Computed values

Compound  Space group  Case  Functional  Result
hexagonal gallium nitride  -  Fe$_{Ga}$-O$_{N}$ pair, charge +1, spin 5/2, about Cs symmetry, nucleus: Ga with 4 N at 1.94 to 1.96 Å, 3.18 Å from the atom with the most spin, mean of 2 alike  DFT-HSE06  ⁶⁹Ga quadrupole coupling constant 6.61 MHz; asymmetry parameter of the electric-field-gradient (EFG) tensor 0.74; atomic spin population (Voronoi partitioning) 0.010 electrons; spin-up minus spin-down s occupation in the atom's PAW sphere 0.002 electrons; p-orbital spin population in the atom's PAW sphere 0.005 electrons; d-orbital spin population in the atom's PAW sphere 0.004 electrons
β-gallium oxide  C2/m, No. 12  Zn$_{Ga}$-Li$_{i}$ pair, charge +1, spin 1/2, on the Ga site with 4 O at a mean 1.84 Å, about C1 symmetry, nucleus: Ga with 4 O at 1.81 to 1.90 Å, 1.9 Å from the atom with the most spin  DD-PBE0 on HSE06 geometries  ⁶⁹Ga quadrupole coupling constant 30.3 MHz; atomic spin population (Voronoi partitioning) -0.004 electrons